Simulation summary

[r2SCAN] NiAl (space group Pm-3m), Mg migration by the vacancy mechanism, on Al's site, paired with a vacancy of Al (remark: this method missed its lab check; an upper bound): activation energy of diffusion at a fixed vacancy concentration = 2.04 eV
[optB86b-vdW on r2SCAN geometries] RuAl (space group Pm3̄m, No. 221), vacancy-assisted Ta migration, on Al's site, paired with a vacancy of Al (remark: the same calculation in r2SCAN missed its lab check; the vacancy wasn't relaxed in its final electronic state): activation energy of diffusion at a fixed vacancy concentration = 3.95 eV
[r2SCAN] HfN (space group Fm3̄m, No. 225), vacancy-assisted Ag migration, on N's site, paired with a vacancy of N (remark: this method missed its lab check): activation energy of diffusion at a fixed vacancy concentration = 3.09 eV
[r2SCAN] WSi₂ (space group I4/mmm, No. 139), vacancy-assisted Mo migration, on W's site, paired with a vacancy of W (remark: this method missed its lab check; may not be converged with the cell's size; a structure wasn't relaxed in its final electronic state; an upper bound): activation energy of diffusion at a fixed vacancy concentration = 7.18 eV